According to rev-vdW-DF2, a single Rh-for-Si substitution in the terminating Si plane of PtSi(011) (axis convention b < a < c, Rh relaxes away from the substitutional site) (remark: this method missed its lab check on pure metals) has a formation energy of substitutional Rh on the Si site (referenced to the elemental solids) of 1.42 eV and a ΔE_seg (this site minus the equivalent site at 5.1 Å depth) of -0.22 eV.
According to RPBE on rescaled rev-vdW-DF2 geometries, Si/Ti-terminated TiSi(210) with one Si atom 0.7 Å below the surface replaced by Sn (b < c < a setting) (remark: the same calculation in rev-vdW-DF2 missed its lab check on pure metals) has a substitution energy referenced to solid α-Sn and solid Si of 0.99 eV and a ΔE_seg (this site minus the equivalent site at 5.0 Å depth) of -1.06 eV.
At the rev-vdW-DF2 level, Ir in place of one Cu atom 2.5 Å below the Cu(110) surface (remark: this method missed its lab check on pure metals) shows a formation energy of substitutional Ir on the Cu site (referenced to the elemental solids) of 0.48 eV and a ΔE_seg (this site minus the equivalent site at 3.7 Å depth) of 0.25 eV.
According to RPBE on rescaled rev-vdW-DF2 geometries, Rh-doped Ti(0001) (one substitutional Rh in the topmost layer) (remark: the same calculation in rev-vdW-DF2 missed its lab check on pure metals; magnetic, but relaxed without spin) has a formation energy of substitutional Rh on the Ti site (referenced to the elemental solids) of -1.54 eV and a ΔE_seg (this site minus the equivalent site at 4.5 Å depth) of -0.54 eV.
According to rev-vdW-DF2, Rh in place of one Si atom in the top plane of the Si-terminated IrSi(011) surface (axes b < a < c) (remark: this method missed its lab check on pure metals) has a formation energy of substitutional Rh on the Si site (referenced to the elemental solids) of 2.26 eV.
At the RPBE on r²SCAN geometries level, antimony in place of an tungsten atom in amorphous W₄N (averaged over sites) (remark: not checked against measurements; a learned potential made the glass) shows an E_sub (vs. bulk Sb and bulk W) of 1.26 eV.
According to r²SCAN+rVV10 on rescaled rev-vdW-DF2 geometries, the Si-terminated C49-TiSi₂(021) surface with one Si atom 5.4 Å below it replaced by Ir (cell axes ordered a < c < b) (remark: the same calculation in rev-vdW-DF2 missed its lab check on pure metals; the real surface would probably be partly covered by its own adatoms) has a formation energy of substitutional Ir on the Si site (referenced to the elemental solids) of 0.89 eV.
According to PBEsol on r²SCAN geometries, palladium in place of an ruthenium atom in amorphous Ru₄₆W₂₈N₂₆ (averaged over sites) (remark: not checked against measurements; a learned potential made the glass; only 2 sites gave a value) has an E_sub (vs. bulk Pd and bulk Ru) of 0.41 eV.
According to r²SCAN+rVV10 on rescaled rev-vdW-DF2 geometries, Mg substituting for one Ru atom 2.3 Å beneath the stepped Ru(10-15) surface (remark: the same calculation in rev-vdW-DF2 missed its lab check on pure metals) has a formation energy of substitutional Mg on the Ru site (referenced to the elemental solids) of 0.30 eV and a ΔE_seg (this site minus the equivalent site at 3.9 Å depth) of -0.18 eV.
At the RPBE on r²SCAN geometries level, magnesium in place of an tantalum atom in amorphous TaB₂ (averaged over sites) (remark: not checked against measurements; a learned potential made the glass) shows an E_sub (vs. bulk Mg and bulk Ta) of 1.35 eV.
At the rev-vdW-DF2 level, substitutional Sc at the Rh site 4.3 Å below the Al/Rh-terminated RhAl(110) surface (remark: this method missed its lab check on pure metals) shows a formation energy of substitutional Sc on the Rh site (referenced to the elemental solids) of 2.27 eV.
At the rev-vdW-DF2 level, S-substituted ZrSi₂(021) (Si-terminated, one Si → S, site depth 0.4 Å) (cell axes ordered c < a < b) (remark: this method missed its lab check on pure metals) shows an E_sub (S from H₂S(g) − H₂(g), Si to Si(s)) of -1.69 eV and a ΔE_seg (this site minus the equivalent site at 5.3 Å depth) of -1.55 eV.